DFT results

PET-MAD-S 1.6+D3(BJ) (machine-learned potential) run on rubidium potassium mercury phosphide Rb2K2HgP2 in R-3m, rhombohedral finished: elastic constant C44 = 4.52 GPa, Poisson's ratio (Hill average) = 0.326, longitudinal speed of sound in a polycrystal = 2.916 km/s, transverse speed of sound in a polycrystal = 1.480 km/s, elastic Debye temperature = 148.4 K
DFT (PBEsol) run on CsIF6 (cesium hexafluoroiodate(V)) in R-3, rhombohedral finished: elastic constant C33 = 20.59 GPa, elastic constant C44 = 3.23 GPa, transverse speed of sound in a polycrystal = 1.181 km/s, elastic Debye temperature = 144.5 K